DFT results

- MnP-type nickel monosilicide, (001) face, 11.3 Å thick: DFT (PBE) surface energy γ 1.9 J m⁻²
- YRu2Si2 [I4/mmm], (100) face, 4.1 Å thick: DFT (PBEsol) surface energy γ 2.4 J m⁻²
- roquesite (copper indium sulfide), (110) face, 7.9 Å thick: DFT (PBEsol) (remark: doubtful: it includes the strain energy of another functional's geometry) surface energy γ 0.6 J m⁻²
- AgCuBr2 [P3m1], (11-20) surface, 6.3 Å film: DFT (PBE) surface energy γ 0.0 J m⁻²
- Mg3Sn [P63/mmc], (0001) surface, 5.1 Å film: DFT (PBE) surface energy γ 0.6 J m⁻²
- MgPbO2 [P4/nmm], (100) face, 4.8 Å thick: DFT (PBE) surface energy γ 1.0 J m⁻²
- B1 magnesium telluride, (001) face, 9.0 Å thick: r2SCAN meta-GGA surface energy γ 0.3 J m⁻²
- ZrWTe8 [P422], (110) face, 9.1 Å thick: DFT (PBE) (remark: doubtful: it includes the strain energy of another functional's geometry) surface energy γ 0.2 J m⁻²
- FeCo2Ni2 [I4/mmm], (110) face, 5.3 Å thick: DFT (PBE) surface energy γ 2.3 J m⁻²
- rutile hafnium oxide, (100) face, 12.0 Å thick: MACE-MPA-0+D3(BJ) (machine-learned potential) surface energy γ 1.5 J m⁻²
- TiO2(B) [C2/m], (100) surface, 11.8 Å film: rev-vdW-DF2 (remark: doubtful: it includes the strain energy of another functional's geometry) surface energy γ 0.9 J m⁻² [experiment: TiO2 (rutile, P42/mnm): mean surface energy = 2.2 J/m² (calorimetry)]
- L12 PtNi3 [Pm-3m], (111) face, 8.4 Å thick: MACE-MPA-0 (machine-learned potential) surface energy γ 1.9 J m⁻²
- L10 MnGa, (101) face, 13.1 Å thick: SevenNet-0 (machine-learned potential) surface energy γ 1.2 J m⁻²
- BiNbTe4 [Imma], (110) face, 5.7 Å thick: DFT (PBEsol) surface energy γ 0.3 J m⁻²
- FeSi2 [Fm-3m], (111) surface, 9.3 Å film: RPBE (remark: doubtful: it includes the strain energy of another functional's geometry) surface energy γ 1.2 J m⁻²
- B2 cobalt aluminide [Pm-3m], (110) face, 10.0 Å thick: revPBE (remark: doubtful: it includes the strain energy of another functional's geometry) surface energy γ 2.0 J m⁻²
- rock-salt ScS [Fm-3m], (110) surface, 3.6 Å film: r2SCAN meta-GGA surface energy γ 1.1 J m⁻²
- IrCoNiCu [Pmm2], (110) face, 8.5 Å thick: DFT (PBE) surface energy γ 1.9 J m⁻²
- Cu4Al3 [R-3m], (11-20) surface, 5.4 Å film: r2SCAN meta-GGA (remark: doubtful: it includes the strain energy of another functional's geometry) surface energy γ 1.3 J m⁻²
- zinc-blende AlP [F-43m], (110) surface, 7.8 Å film: MACE-MPA-0 (machine-learned potential) surface energy γ 0.8 J m⁻²
- FeTeS [P21/c], (010) surface, 8.9 Å film: BLYP (remark: doubtful: it includes the strain energy of another functional's geometry) surface energy γ 0.1 J m⁻²
- Ru2GaP [P2_1], (100) face, 14.3 Å thick: DFT (PBE) surface energy γ 1.9 J m⁻²
- CuGa2SiN4 [P-6m2], (11-20) face, 4.8 Å thick: PET-OMAD-S (machine-learned potential) surface energy γ 1.9 J m⁻²
- Mg2Cu [Fddd], (010) surface, 8.9 Å film: PET-MAD-S 1.6 (machine-learned potential) surface energy γ 1.1 J m⁻²